* (11-20)-oriented AlIn2As3 surface (P3m1), 6.4 Å film: SevenNet-l3i5 (machine-learned potential) surface energy 0.48 J/m²
* (010)-oriented Nb2CrCN2 surface (Imm2), 6.5 Å film: DFT (r2SCAN) surface energy 1.37 J/m²
* (0001)-oriented hcp rhodium surface, 4.4 Å film: DFT (PBE) surface energy 1.93 J/m²
* (11-20)-oriented GaIn2AsSb2 surface (P3m1), 6.7 Å film: PET-MAD-S 1.6 (machine-learned potential) surface energy 0.53 J/m²
* (11-20)-oriented AlGaSb2 surface (R3m), 4.3 Å film: PET-OMAD-S+D3(BJ) (machine-learned potential) surface energy 0.73 J/m²
* (0001)-oriented Mo2WNb2 surface (R-3m), 4.6 Å film: DFT (r2SCAN) (remark: doubtful: it includes the strain energy of another functional's geometry) surface energy 3.34 J/m²
* (001)-oriented VTa2C3 surface (Immm), 14.0 Å film: DFT (r2SCAN) (remark: doubtful: it includes the strain energy of another functional's geometry) surface energy 3.61 J/m²
* (11-20)-oriented In3PAsSb surface (P3m1), 4.3 Å film: PET-OMAD-S (machine-learned potential) surface energy 0.43 J/m²
* (11-20)-oriented Ga3In2As5 surface (R3m), 6.2 Å film: DFT (PBEsol) surface energy 0.62 J/m²
* (010)-oriented Zn3Mg3SSe5 surface (Cm), 18.5 Å film: DFT (PBE) surface energy 0.35 J/m²
* (101)-oriented NiRuSi4 surface (P4/mmm), 15.9 Å film: DFT (PBEsol) (remark: doubtful: the cells may differ in a second way, such as a distortion that only some of them made, so their differences needn't come from the stated change) surface energy 1.28 J/m²
* (001)-oriented W3GeSi5 surface (C2), 19.9 Å film: DFT (PBEsol) surface energy 2.16 J/m²
* (001)-oriented NbTi2N3 surface (I4/mmm), 6.4 Å film: DFT (r2SCAN) surface energy 1.56 J/m²
* (11-20)-oriented SnInAg surface (P3m1), 3.5 Å film: DFT (LDA) (remark: doubtful: it includes the strain energy of another functional's geometry) surface energy 0.68 J/m²
* (10-10)-oriented wurtzite gallium antimonide surface (P63mc), 15.2 Å film: DFT (PBEsol) (remark: doubtful: it includes the strain energy of another functional's geometry) surface energy 0.48 J/m²
* (11-20)-oriented AlInPAs surface (P3m1), 4.1 Å film: MACE-MPA-0 (machine-learned potential) surface energy 0.43 J/m²
* ZrSi2 (Cmcm), (001) surface, 5.5 Å film: DFT (r2SCAN) (remark: doubtful: it includes the strain energy of another functional's geometry) surface energy 1.69 J/m²
* (110)-oriented AlCrMo surface (I4mm), 6.5 Å film: SevenNet-l3i5 (machine-learned potential) surface energy 1.92 J/m²
* (100)-oriented TiZrSr2O6 surface (I4/m), 8.5 Å film: SevenNet-0 (machine-learned potential) surface energy 0.95 J/m²
* (11-20)-oriented WC-type molybdenum phosphide surface, 8.1 Å film: DFT (PBEsol) (remark: doubtful: it includes the strain energy of another functional's geometry) surface energy 2.73 J/m²
* K2PdO2 (Immm), (010) surface, 10.5 Å film: DFT (PBEsol) surface energy 0.56 J/m²
* (010)-oriented CdNiPt2 surface (C2/m), 4.1 Å film: DFT (PBE) surface energy 1.64 J/m²
* (110)-oriented AlZnMn2 surface (P4/mmm), 7.7 Å film: DFT (PBE) (remark: doubtful: it includes the strain energy of another functional's geometry) surface energy 2.01 J/m²
* (010)-oriented SnBaS2 surface (P21/c), 6.2 Å film: SevenNet-0 (machine-learned potential) surface energy 0.13 J/m²